{"compound": "hydroxylated wurtzite ZnO(0001) (5.6 bridging OH/nm²)", "system": "surface Zn atom (bonded to 4 O; 1.3 Å below the adsorbate-free surface's top heavy atom; one of 4 alike) beside intact adsorbed HfCp(NMe2)3, θ = 0.92 nm⁻²", "method": "r2SCAN ΔSCF on r2SCAN+rVV10 geometries", "remark": "its lab check passed, but had no case like this; the slab has an unscreened polarization field; partly dissociated, with a bond stretched by over 18%; the slab's own field lowers the top's lines by roughly 0.2 eV against the substrate's; a bond of the surface opens", "initial-state part of BE(Zn 2p3/2) − BE(substrate Zn 2p3/2) [eV]": 0.30}